DFT results

Within PBE0-D3(BJ)/SMD//B3LYP-D4 with no outer waters, the aqueous equilibrium [GaF2(H2O)4]⁺ + F⁻ ⇌ [GaF3(H2O)3] + H2O (remark: the same calculation in ωB97M-V/SMD missed its lab check; the method's mean absolute error on like measurements is 8.8 log units) is found to have a log10 of the binding constant at 25 °C of 17.4. Within ωB97M-V/C-PCM//B3LYP-D4 with no outer waters, the aqueous equilibrium [In(H2O)6]³⁺ + C6H6NO6³⁻ ⇌ [In(C6H6NO6)(H2O)3] + 3 H2O (ligand, in any protonation state: nitrilotriacetate) (remark: the same calculation in ωB97M-V/SMD missed its lab check) is found to have a log10 of the binding constant at 25 °C of 63.4. Within ωB97M-V/SMD//B3LYP-D4 with no outer waters, the substitution of NO₃⁻ for H₂O in aqueous [Bi(H₂O)₈]³⁺ to form [Bi(NO₃)(H₂O)₇]²⁺ (ligand, in any protonation state: nitrate) (remark: this method missed its lab check; the method's mean absolute error on like measurements is 8.1 log units) is found to have a log10 of the binding constant at 25 °C of 2.3 and a standard Gibbs energy of reaction at 25 °C of -13.3 kJ/mol. Within ωB97M-V/SMD//B3LYP-D4 with no outer waters, the aqueous equilibrium [Zn(SO4)(H2O)5] + SO4²⁻ ⇌ [Zn(SO4)2(H2O)4]²⁻ + H2O (ligand, in any protonation state: sulfate) (remark: this method missed its lab check; the method's mean absolute error on like measurements is 8.1 log units) is found to have a log10 of the binding constant at 25 °C of 7.0 and a standard Gibbs energy of reaction at 25 °C of -40.2 kJ/mol. Within r2SCAN-D4/SMD//B3LYP-D4 with 12 explicit outer waters, the solution-phase equilibrium C₃H₁₀N₂ + [Zn(H₂O)₆]²⁺ ⇌ [Zn(C₃H₁₀N₂)(H₂O)₄]²⁺ + 2 H₂O (solvent: water) (ligand, in any protonation state: 1,3-diaminopropane) (remark: the same calculation in ωB97M-V/SMD missed its lab check; the method's mean absolute error on like measurements is 1.9 log units) is found to have a log10 of the binding constant at 25 °C of 7.5. [Ga(C₂H₇NO)(H₂O)₄]³⁺(aq) + C₂H₇NO(aq) ⇌ [Ga(C₂H₇NO)(C₂H₈NO)(OH)(H₂O)₂]³⁺(aq) + H₂O (ligand, in any protonation state: ethanolamine) was studied in r2SCAN-D4/SMD//B3LYP-D4 with no outer waters (remark: the same calculation in ωB97M-V/SMD missed its lab check; the method's mean absolute error on like measurements is 8.8 log units), where its log10 of the binding constant at 25 °C equals 10.0. Within PBE0-D3(BJ)/SMD//B3LYP-D4 with 12 explicit outer waters, the aqueous complexation of [Sc(H₂O)₇]³⁺ with the dianion SO₄²⁻ yielding [Sc(SO₄)(H₂O)₅]⁺ plus 2 H₂O (ligand, in any protonation state: sulfate) (remark: the same calculation in ωB97M-V/SMD missed its lab check; the method's mean absolute error on like measurements is 2.2 log units) is found to have a log10 of the binding constant at 25 °C of 9.3. Within DLPNO-CCSD(T)/CBS//B3LYP-D4 plus ωB97M-V/SMD solvation with no outer waters, the aqueous equilibrium [CdF3(H2O)2]⁻ + F⁻ ⇌ [CdF4]²⁻ + 2 H2O (remark: the same calculation in ωB97M-V/SMD missed its lab check; the method's mean absolute error on like measurements is 9.5 log units) is found to have a log10 of the binding constant at 25 °C of 9.5. Within PBE0-D3(BJ)/SMD//B3LYP-D4 with 12 explicit outer waters, aqueous complex formation ([Mg(H₂O)₆]^2+ + H₂PO₄^- = [Mg(H₂PO₄)(H₂O)₅]^+ + H₂O) (ligand, in any protonation state: phosphate) (remark: the same calculation in ωB97M-V/SMD missed its lab check; the method's mean absolute error on like measurements is 2.2 log units) is found to have a log10 of the binding constant at 25 °C of 2.1. Within DLPNO-CCSD(T)/CBS//B3LYP-D4 plus ωB97M-V/SMD solvation with no outer waters, [Ag(H₂O)₅]^+ + C₂O₄^2- = [Ag(C₂O₄)(H₂O)₂]^- + 3 H₂O (aqueous) (ligand, in any protonation state: oxalate) (remark: the same calculation in ωB97M-V/SMD missed its lab check; the method's mean absolute error on like measurements is 9.5 log units; a structure keeps a stray imaginary mode) is found to have a log10 of the binding constant at 25 °C of 9.3. Within ωB97M-V/SMD//B3LYP-D4 with 12 explicit outer waters, the reaction [MoF₂(H₂O)₄]⁺ + F⁻ ⇌ [MoF₃(H₂O)₃] + H₂O in aqueous solution (remark: this method missed its lab check; the method's mean absolute error on like measurements is 1.8 log units) is found to have a log10 of the binding constant at 25 °C of 3.5 and a standard Gibbs energy of reaction at 25 °C of -19.8 kJ/mol. Within LC-ωPBE-D3(BJ)/SMD//B3LYP-D4 with no outer waters, the aqueous complexation reaction [Bi(H₂O)₈]³⁺ + C₂H₄NO₂⁻ = [Bi(C₂H₅NO₂)(OH)(H₂O)₃]²⁺ + 4 H₂O (ligand, in any protonation state: glycinate) (remark: the same calculation in ωB97M-V/SMD missed its lab check; the method's mean absolute error on like measurements is 8.8 log units) is found to have a log10 of the binding constant at 25 °C of 21.2. Within r2SCAN-D4/SMD//B3LYP-D4 with no outer waters, the aqueous-phase ligand substitution step [Fe(H₂O)₆]²⁺ + NH₂OH ⇄ [Fe(NH₂OH)(H₂O)₅]²⁺ + H₂O (ligand, in any protonation state: hydroxylamine) (remark: the same calculation in ωB97M-V/SMD missed its lab check; the method's mean absolute error on like measurements is 8.8 log units) is found to have a log10 of the binding constant at 25 °C of 2.5. Within ωB97M-V/SMD//B3LYP-D4 with no outer waters, the aqueous equilibrium [Cu(H2O)6]²⁺ + C3H3N2⁻ ⇌ [Cu(C3H4N2)(OH)(H2O)3]⁺ + 2 H2O (ligand, in any protonation state: imidazole) (remark: this method missed its lab check; the method's mean absolute error on like measurements is 8.1 log units) is found to have a log10 of the binding constant at 25 °C of 18.1 and a standard Gibbs energy of reaction at 25 °C of -103.5 kJ/mol. ligand exchange in water ([Fe(CN)(H₂O)₅]⁺ + CN⁻ ⇄ [Fe(CN)₂(H₂O)₄] + H₂O) (ligand, in any protonation state: cyanide) was studied in ωB97M-V/SMD//B3LYP-D4 with 12 explicit outer waters (remark: this method missed its lab check; the method's mean absolute error on like measurements is 1.8 log units), where its log10 of the binding constant at 25 °C equals 6.0 and its standard Gibbs energy of reaction at 25 °C equals -34.4 kJ/mol. the aqueous-phase ligand substitution step [Mn(NH₂OH)(H₂O)₅]²⁺ + NH₂OH ⇄ [Mn(NH₂OH)₂(H₂O)₄]²⁺ + H₂O (ligand, in any protonation state: hydroxylamine) was studied in r2SCAN-D4/SMD//B3LYP-D4 with 12 explicit outer waters (remark: the same calculation in ωB97M-V/SMD missed its lab check; the method's mean absolute error on like measurements is 1.9 log units), where its log10 of the binding constant at 25 °C equals 0.6. the aqueous-phase ligand exchange between [WCl₅(H₂O)] and Cl⁻ yielding [WCl₆]⁻ + H₂O was studied in ωB97M-V/C-PCM//B3LYP-D4 with no outer waters (remark: the same calculation in ωB97M-V/SMD missed its lab check; a structure keeps a stray imaginary mode), where its log10 of the binding constant at 25 °C equals 8.2. Within PBE0-D3(BJ)/SMD//B3LYP-D4 with 12 explicit outer waters, the aqueous equilibrium [Cu(H2O)6]²⁺ + C7H5O2⁻ ⇌ [Cu(C7H5O2)(H2O)5]⁺ + H2O (ligand, in any protonation state: benzoate) (remark: the same calculation in ωB97M-V/SMD missed its lab check; the method's mean absolute error on like measurements is 2.2 log units) is found to have a log10 of the binding constant at 25 °C of 6.9. Within ωB97M-V/SMD//B3LYP-D4 with 12 explicit outer waters, the aqueous equilibrium [In(H2O)6]³⁺ + C3H2O4²⁻ ⇌ [In(C3H2O4)(H2O)4]⁺ + 2 H2O (ligand, in any protonation state: malonate) (remark: this method missed its lab check; the method's mean absolute error on like measurements is 1.8 log units) is found to have a log10 of the binding constant at 25 °C of 8.6 and a standard Gibbs energy of reaction at 25 °C of -48.8 kJ/mol. the aqueous-phase ligand exchange between [ZrCl₄(H₂O)₂] and Cl⁻ yielding [ZrCl₅(H₂O)]⁻ + H₂O was studied in DLPNO-CCSD(T)/CBS//B3LYP-D4 plus ωB97M-V/SMD solvation with no outer waters (remark: the same calculation in ωB97M-V/SMD missed its lab check; the method's mean absolute error on like measurements is 9.5 log units), where its log10 of the binding constant at 25 °C equals 9.2. the aqueous equilibrium [Ce(H2O)8]³⁺ + C5H7O2⁻ ⇌ [Ce(C5H7O2)(H2O)7]²⁺ + H2O (ligand, in any protonation state: acetylacetonate) was studied in PBE0-D3(BJ)/SMD//B3LYP-D4 with no outer waters (remark: the same calculation in ωB97M-V/SMD missed its lab check; the method's mean absolute error on like measurements is 8.8 log units), where its log10 of the binding constant at 25 °C equals 13.6. Within ωB97M-V/C-PCM//B3LYP-D4 with no outer waters, the ligand-exchange reaction [Cu(H₂O)₄]⁺ + C₇H₆N₂ → [Cu(C₇H₆N₂)(H₂O)₂]⁺ + 2 H₂O in aqueous solution (ligand, in any protonation state: benzimidazole) (remark: the same calculation in ωB97M-V/SMD missed its lab check) is found to have a log10 of the binding constant at 25 °C of 6.7. Within r2SCAN-D4/SMD//B3LYP-D4 with no outer waters, the aqueous equilibrium [Al(H2O)6]³⁺ + C4H5NO4²⁻ ⇌ [Al(C4H5NO4)(H2O)3]⁺ + 3 H2O (ligand, in any protonation state: iminodiacetate) (remark: the same calculation in ωB97M-V/SMD missed its lab check; the method's mean absolute error on like measurements is 8.8 log units) is found to have a log10 of the binding constant at 25 °C of 29.2. Within ωB97M-V/SMD//B3LYP-D4 with 12 explicit outer waters, the aqueous equilibrium [InCl3(H2O)3] + Cl⁻ ⇌ [InCl4(H2O)2]⁻ + H2O (remark: this method missed its lab check; the method's mean absolute error on like measurements is 1.8 log units) is found to have a log10 of the binding constant at 25 °C of 1.6 and a standard Gibbs energy of reaction at 25 °C of -9.2 kJ/mol. [Mo(H₂O)₆]³⁺(aq) + NH₂OH(aq) ⇌ [Mo(NH₂OH)(H₂O)₅]³⁺(aq) + H₂O (ligand, in any protonation state: hydroxylamine) was studied in ωB97M-V/C-PCM//B3LYP-D4 with no outer waters (remark: the same calculation in ωB97M-V/SMD missed its lab check), where its log10 of the binding constant at 25 °C equals 8.3. Within ωB97M-V/SMD//B3LYP-D4 with no outer waters, the conversion of aqueous [Cd(H₂O)₇]²⁺ to [Cd(NO₃)(H₂O)₅]⁺ with uptake of one NO₃⁻ and loss of 2 H₂O (ligand, in any protonation state: nitrate) (remark: this method missed its lab check; the method's mean absolute error on like measurements is 8.1 log units) is found to have a log10 of the binding constant at 25 °C of 3.6 and a standard Gibbs energy of reaction at 25 °C of -20.4 kJ/mol. the aqueous equilibrium [Ce(H2O)9]⁴⁺ + C2H4NO2⁻ ⇌ [Ce(C2H5NO2)(OH)(H2O)5]³⁺ + 3 H2O (ligand, in any protonation state: glycinate) was studied in PBE0-D3(BJ)/SMD//B3LYP-D4 with no outer waters (remark: the same calculation in ωB97M-V/SMD missed its lab check; the method's mean absolute error on like measurements is 8.8 log units), where its log10 of the binding constant at 25 °C equals 29.4. inner-sphere complex formation in water ([Ir(H₂O)₆]³⁺ + Cl⁻ ⇌ [IrCl(H₂O)₅]²⁺ + H₂O) was studied in ωB97M-V/SMD//B3LYP-D4 with no outer waters (remark: this method missed its lab check; the method's mean absolute error on like measurements is 8.1 log units; a structure keeps a stray imaginary mode), where its log10 of the binding constant at 25 °C equals 16.1 and its standard Gibbs energy of reaction at 25 °C equals -92.1 kJ/mol. Within PBE0-D3(BJ)/SMD//B3LYP-D4 with 12 explicit outer waters, the aqueous equilibrium [Ni(H2O)6]²⁺ + H2P2O7²⁻ ⇌ [Ni(H2P2O7)(H2O)5] + H2O (ligand, in any protonation state: pyrophosphate) (remark: the same calculation in ωB97M-V/SMD missed its lab check; the method's mean absolute error on like measurements is 2.2 log units) is found to have a log10 of the binding constant at 25 °C of 6.5. [Ga(NH₃)₂(H₂O)₄]³⁺(aq) + NH₃(aq) ⇌ [Ga(NH₃)₃(H₂O)₃]³⁺(aq) + H₂O was studied in ωB97M-V/SMD//B3LYP-D4 with 12 explicit outer waters plus a DLPNO-CCSD(T) correction found without them (remark: the same calculation in ωB97M-V/SMD missed its lab check; the method's mean absolute error on like measurements is 2.3 log units), where its log10 of the binding constant at 25 °C equals 4.0. Within PBE0-D3(BJ)/SMD//B3LYP-D4 with 12 explicit outer waters, [Co(H₂O)₆]³⁺(aq) + NH₃(aq) ⇌ [Co(NH₃)(H₂O)₅]³⁺(aq) + H₂O (remark: the same calculation in ωB97M-V/SMD missed its lab check; the method's mean absolute error on like measurements is 2.2 log units) is found to have a log10 of the binding constant at 25 °C of 9.2. Within LC-ωPBE-D3(BJ)/SMD//B3LYP-D4 with no outer waters, the aqueous equilibrium [Cu(CN)2(H2O)2]⁻ + CN⁻ ⇌ [Cu(CN)3]²⁻ + 2 H2O (ligand, in any protonation state: cyanide) (remark: the same calculation in ωB97M-V/SMD missed its lab check; the method's mean absolute error on like measurements is 8.8 log units) is found to have a log10 of the binding constant at 25 °C of 11.6.